First-principles data

We ran r2SCAN+rVV10 on C14H12Br2O2 [P-1] and found that its average volume per atom is 10.3 Å³/atom.
We ran r2SCAN+rVV10 on C16H36Ag2N4O5 [C2] and found that its 4d-projected electron count per Ag site in the occupied bands is 9.8, its centre of gravity of the occupied Ag 4d states with respect to the top of the valence band is -2.05 eV, its 2p-projected electron count per C site in the occupied bands is 2.8, its centre of gravity of the occupied C 2p states with respect to the top of the valence band is -5.38 eV, its 2p-projected electron count per O site in the occupied bands is 4.8 and its centre of gravity of the occupied O 2p states with respect to the top of the valence band is -3.68 eV.